[r2SCAN meta-GGA] ScZr6Zn (Amm2, orthorhombic): field gradient Vzz (Sc) = -0.30 ×10²¹ V/m², field gradient's asymmetry (Sc) = 0.40, quadrupole coupling size (Sc) = 1.57 MHz, highest NQR line (Sc) = 0.331 MHz, field gradient Vzz (Zn) = -2.44 ×10²¹ V/m², field gradient's asymmetry (Zn) = 0.37
[r2SCAN meta-GGA] MgCd(NO2)4·2H2O (C2/c): field gradient Vzz (Mg) = -1.71 ×10²¹ V/m², field gradient's asymmetry (Mg) = 0.14, quadrupole coupling size (Mg) = 8.21 MHz, highest NQR line (Mg) = 2.45 MHz, field gradient Vzz (Cd) = -6.12 ×10²¹ V/m², field gradient's asymmetry (Cd) = 0.08
[r2SCAN meta-GGA] Ba2YbBiO6 (R-3, rhombohedral): field gradient Vzz (Ba) = 2.62 ×10²¹ V/m², field gradient's asymmetry (Ba) = 0.00, quadrupole coupling size (Ba) = 15.0 MHz, highest NQR line (Ba) = 7.48 MHz, field gradient Vzz (Bi) = 0.47 ×10²¹ V/m², field gradient's asymmetry (Bi) = 0.11
[r2SCAN meta-GGA] K6SnF12 (R-3, rhombohedral): field gradient Vzz (K) = -1.83 ×10²¹ V/m², field gradient's asymmetry (K) = 0.90, quadrupole coupling size (K) = 2.67 MHz, highest NQR line (K) = 1.50 MHz, field gradient Vzz (Sn) = 3.29 ×10²¹ V/m², field gradient's asymmetry (Sn) = 0.00